Simulation summary

ordered Hf0.5Zr0.5O2 [Pc, no. 7], Y(Zr)–Y(Zr) center, polar orthorhombic phase, Hf and Zr in alternate (001) planes, charge -1, spin 1/2, about C1 symmetry, nucleus: O with 2 Hf at 2.09 to 2.12 Å and 1 Zr at 2.22 Å, 2.71 Å from the atom with the most spin
functional: r2SCAN on HSE06 geometries
remark: this charge is never the stable one; in a test radical the isotropic part was over 25% off the all-electron value
isotropic ¹⁷O hyperfine coupling a: -12.2 MHz
axial ¹⁷O hyperfine coupling b (A∥ = a + 2b): -12.0 MHz

metathesis reaction ReF6 + SiH2I2 → ReF5I + SiH2FI in the gas phase
functional: transition-state theory with Eckart tunneling on PBE0-D3(BJ)//ωB97X-D3(BJ)
remark: not checked against measurements; strong spin-orbit coupling is left out
log10 of the rate constant in cm³ molecule⁻¹ s⁻¹ (100 °C, high-pressure limit): -29.5
log10 of the rate constant in cm³ molecule⁻¹ s⁻¹ (200 °C, high-pressure limit): -26.5
log10 of the rate constant in cm³ molecule⁻¹ s⁻¹ (300 °C, high-pressure limit): -24.6
log10 of the rate constant in cm³ molecule⁻¹ s⁻¹ (400 °C, high-pressure limit): -23.2

reaction Hf(cyclo[CCHCHCHCH])(N(CH3)2)3* → Hf(N(CH3)2)3* + cyclo[CCHCHCHCH]* on Hf/N-terminated HfN(100)
functional: r2SCAN+rVV10//rev-vdW-DF2
remark: the same calculation in rev-vdW-DF2 missed its lab check; an adsorbate's ring lies on the surface, and has nearly left its metal; no saddle was found on the path
energy of the proposed path's top above the adsorbed reactant: 0.53 eV

amorphous In-Ga-Zn oxide (In:Ga:Zn = 2:3:1), Zn atom (neighbours O at 1.96, 2.06, 2.12 and 2.22 Å; H at 1.73 Å; nearest metal In at 2.87 Å; 1.73 Å from the defect) at an O vacancy with one H 2.3 Å away (charge 0; as H on metal; the missing O was bonded to 2 In and 1 Ga; the metals nearest to the vacant site are Ga at 1.6 Å, In at 1.9 Å, In at 3.3 Å, In at 3.4 Å and Ga at 3.6 Å)
functional: r²SCAN
remark: not checked against measurements; a learned potential made the glass; the isotropic part lacks core polarization; this form is never the stable one in HSE06
isotropic ⁶⁷Zn hyperfine coupling: 8.5 MHz
principal ⁶⁷Zn hyperfine value (smallest in size): 7.5 MHz
principal ⁶⁷Zn hyperfine value (middle in size): 8.1 MHz
principal ⁶⁷Zn hyperfine value (largest in size): 9.9 MHz

sapphire (Al2O3), C(O)–Ga(Al) center, charge +2, atom: C with 2 O at 1.52 to 1.56 Å, 1 Ga at 1.98 Å and 2 Al at 2.05 to 2.13 Å, part of the defect
functional: r2SCAN ΔSCF
remark: such values missed their lab check
initial-state part of the C 1s shift (relative to C on Al's site at charge +1): -4.24 eV

low-density amorphous InGaZnO4 (5.24 g/cm³), O atom (of those within 4 Å) whose 1s level changes most at an O vacancy (charge 0)
functional: r2SCAN with a full core hole
remark: such values missed their lab check; a learned potential made the glass; some sites aren't minima in HSE06; some sites include a lasting rearrangement of the glass
centroid of the O K-edge absorption (over 528 to 548 eV, with 1 eV broadening, calibrated to ZnO's measured peak, mean over the 4 sites where it's bonded to 1 Ga and 2 Zn): 538.67 eV
centroid of the O K-edge absorption (over 528 to 548 eV, with 1 eV broadening, calibrated to ZnO's measured peak, mean over the 3 sites where it's bonded to 1 Ga and 3 Zn): 538.78 eV
centroid of the O K-edge absorption (over 528 to 548 eV, with 1 eV broadening, calibrated to ZnO's measured peak, mean over the 5 sites where it's bonded to 1 In and 2 Ga): 538.61 eV
centroid of the O K-edge absorption (over 528 to 548 eV, with 1 eV broadening, calibrated to ZnO's measured peak, mean over the 8 sites where it's bonded to 1 In, 1 Ga and 1 Zn): 538.56 eV
shift of the onset of the O K-edge absorption (relative to the same atom without the defect, mean over 33 sites): -0.21 eV
shift of the onset of the O K-edge absorption (relative to the same atom without the defect, lowest of 33 sites): -0.71 eV

amorphous Ga-Zn oxide (Ga:Zn = 1:2), O atom (neighbours Zn at 1.93 Å (which has 4 O), Zn at 1.97 Å (4 O), Zn at 2.02 Å (4 O), Ga at 2.07 Å (5 O)), defect-free, quenched sample 7, 1 eV broadening, energy scale calibrated to ZnO's measured peak
functional: LAK with a full core hole on r2SCAN geometries
remark: not checked against measurements; a learned potential made the glass
peak cross-section of the O K-edge absorption (1st of 2 peaks): 1.16 Mb
peak cross-section of the O K-edge absorption (2nd of 2 peaks): 0.61 Mb

3.0×10²¹ cm⁻³ Mn-doped SiC (polytype 4H, P63mc, Si-site dopant fraction 6.25%), uncharged dopants in a regular array, each on a quasi-cubic site next to 4 carbon atoms, r2SCAN lattice as before doping, 3m symmetry at the dopant, SOC ignored
functional: HSE06 on r2SCAN geometries
remark: not checked against measurements; another form is close in energy, and other methods may prefer it
calculated mean energy of the lowest majority-spin Mn d level in the gap (above the valence band edge): 1.14 eV
calculated bottom of the lowest majority-spin Mn d level in the gap (above the valence band edge): 0.87 eV
calculated top of the lowest majority-spin Mn d level in the gap (above the valence band edge): 1.66 eV
filling of the lowest majority-spin Mn d level in the gap: 85 %
share on Mn of the lowest majority-spin Mn d level in the gap: 47 %